Computed values

[G₀W₀@r2SCAN (with r2SCAN's spin-orbit coupling added)] SrB2O4 (Pbcn): theoretical minimum direct band gap (G0W0+SOC) = 8.33 eV, theoretical ΔE_g (direct minus fundamental, SOC-corrected G0W0) = 0.08 eV
[G₀W₀@r2SCAN] Si8BC8P (P3m1): theoretical minimum direct band gap (G0W0+SOC) = 3.64 eV, theoretical ΔE_g (direct minus fundamental, SOC-corrected G0W0) = 1.81 eV
[G₀W₀@r2SCAN (with r2SCAN's spin-orbit coupling added)] NH4AlGeO4 (I-4): theoretical minimum direct band gap (G0W0+SOC) = 7.56 eV, theoretical ΔE_g (direct minus fundamental, SOC-corrected G0W0) = 0.00 eV
[G₀W₀@r2SCAN (with r2SCAN's spin-orbit coupling added)] PbNb2O6 (P-31c): theoretical minimum direct band gap (G0W0+SOC) = 4.29 eV, theoretical ΔE_g (direct minus fundamental, SOC-corrected G0W0) = 0.21 eV
[G₀W₀@r2SCAN (with r2SCAN's spin-orbit coupling added)] BaGe2Te5 (R32): theoretical minimum direct band gap (G0W0+SOC) = 1.45 eV, theoretical ΔE_g (direct minus fundamental, SOC-corrected G0W0) = 0.10 eV
[G₀W₀@r2SCAN (with r2SCAN's spin-orbit coupling added)] Na4CdP2 (I212121): theoretical minimum direct band gap (G0W0+SOC) = 1.37 eV, theoretical ΔE_g (direct minus fundamental, SOC-corrected G0W0) = 0.00 eV
[G₀W₀@r2SCAN (with r2SCAN's spin-orbit coupling added)] ZnPtS2 (P42/mmc): theoretical minimum direct band gap (G0W0+SOC) = 2.49 eV, theoretical ΔE_g (direct minus fundamental, SOC-corrected G0W0) = 0.75 eV
[G₀W₀@r2SCAN (with r2SCAN's spin-orbit coupling added)] ZnBe4Te5 (R3m): theoretical minimum direct band gap (G0W0+SOC) = 3.46 eV, theoretical ΔE_g (direct minus fundamental, SOC-corrected G0W0) = 0.93 eV
[G₀W₀@r2SCAN (with r2SCAN's spin-orbit coupling added)] Th3N4 (I-43d): theoretical minimum direct band gap (G0W0+SOC) = 2.33 eV, theoretical ΔE_g (direct minus fundamental, SOC-corrected G0W0) = 0.00 eV
[G₀W₀@r2SCAN (with r2SCAN's spin-orbit coupling added)] Rb2Mo3O9(TeO3) (P31c): theoretical minimum direct band gap (G0W0+SOC) = 4.55 eV, theoretical ΔE_g (direct minus fundamental, SOC-corrected G0W0) = 0.00 eV
[G₀W₀@r2SCAN (with r2SCAN's spin-orbit coupling added)] Si2As2O7 (C2): theoretical minimum direct band gap (G0W0+SOC) = 8.09 eV, theoretical ΔE_g (direct minus fundamental, SOC-corrected G0W0) = 0.45 eV
[G₀W₀@r2SCAN] 3C-SiC (F-43m): theoretical minimum direct band gap (G0W0+SOC) = 6.02 eV, theoretical ΔE_g (direct minus fundamental, SOC-corrected G0W0) = 3.45 eV